Calculated properties

Task: estimate the r2SCAN+rVV10 result for a hole trapped by its own lattice distortion in CdSe2Zn in R3m (remark: no self-trapped carrier was found).
Answer: trapping energy 0.00 eV

Q: What does r²SCAN give for a (11-20)-oriented Ba2Mg12Sn7 surface in P-3 (terminated by a half-occupied layer of Ba2Sn, with Mg beneath, from the bulk band edges)?
A: The electron affinity is 2.92 eV.